Computed values

[PBE] NbMoS₃Se (P3m1) (remark: doubtful: it includes the strain energy of another functional's geometry): heat of formation = -0.85 eV atom⁻¹